Within ωB97X-D3(BJ), the gas-phase protolysis Ga(C2H5)2I + HI → Ga(C2H5)I2 + C2H6 is found to have a new Ga–I bond length in the first product of 2.46 Å, a Ga-I Mayer BO (bond formed, product 1) of 1.13, a partial atomic charge (Hirshfeld) on Ga in product 1 of 0.39 e, a length of the new hydrogen–carbon bond in the second reaction product of 1.10 Å and a Mayer bond index for the H-C bond formed in the second product of 0.98.